amorphous InGaZnO4 (cooled at 3 K/ps), O atom (bonded to 2 In and 1 Ga; 3.36 Å from the defect) (the lower in coupling of 2 such) at interstitial H (charge +1; as a hydroxyl; nearest metals Zn at 2.4 Å, Zn at 2.4 Å, In at 2.5 Å, Ga at 2.6 Å and Ga at 2.9 Å) by DFT-r2SCAN (remark: such values missed their lab check; a learned potential made the glass; includes a lasting rearrangement of the glass) => ¹⁷O quadrupolar coupling constant C_Q 4.14 MHz, asymmetry parameter η of the electric field gradient tensor 0.52